With r2SCAN+D3(BJ), we obtain for 1T-HfS2 (uniaxial [1-100] strain of +3%) a volume of 22.6 Å³/atom.
With PBEsol, we obtain for ordered Zn0.25Cd0.75S0.75Se0.25 (space group P3m1) (pressurized to 1 GPa) a volume of 23.7 Å³/atom.
Calculations on Al3PAs2 (space group I-4m2) (under biaxial strain of -2% in the (001) plane) with PBEsol+D3 yield a volume of 21.4 Å³/atom.
Calculations on Zn6S2TeSe3 (space group P1) (uniaxial [001] strain of -1.5%) with r²SCAN yield a volume of 22.4 Å³/atom.
With PBEsol, we obtain for LaAs2O4I (space group P4/mmm) a volume of 16.1 Å³/atom.
With HSE06, we obtain for PbAu2ZnGa (space group P3m1) a volume of 22.1 Å³/atom.
Calculations on CaLaBiTe (space group R3m) with PET-OMAD-S (machine-learned potential) yield a volume of 33.7 Å³/atom.
With HSE06, we obtain for Mo3PtSe8 (space group R-3) a volume of 19.7 Å³/atom.